elementary step CH$_4$* → CH$_3$* + H* on the Si-terminated (011) surface of IrSi (axes b < a < c)
functional: optB88-vdW//rev-vdW-DF2
remark: the same calculation in rev-vdW-DF2 missed its lab check
activation barrier from the adsorbed reactant: 1.22 eV
energy of the transition state relative to the gas-phase reactant: 1.03 eV

AlSc in Pm$\bar{3}$m
functional: RPBE
remark: not checked against measurements
Schottky defect formation energy per formula unit (defects far apart): 1.42 eV
antisite pair formation energy (defects far apart): 1.73 eV
Sc Frenkel pair formation energy (defects far apart): 4.59 eV
Al Frenkel pair formation energy (defects far apart): 3.72 eV